* pristine ruthenium (0001) substrate, surface Ru atom (bonded to H and 9 Ru; level with the adsorbate-free surface's top heavy atom; one of 2 alike) beside reacted MeCHO (split into C2H3O (on Ru) and H (on Ru)), θ = 0.99 nm⁻²: r2SCAN ΔSCF on r2SCAN+rVV10 geometries (remark: other products may be lower) core-level Ru 3d5/2 binding energy (from the Fermi level, calibrated to one measured line) 279.61 eV, core-level Ru 3d5/2 binding-energy shift (relative to the substrate's own line) -0.38 eV, initial-state part of the Ru 3d5/2 shift (relative to the substrate's own line) -0.30 eV, final-state (screening) part of the Ru 3d5/2 shift (relative to the substrate's own line) -0.08 eV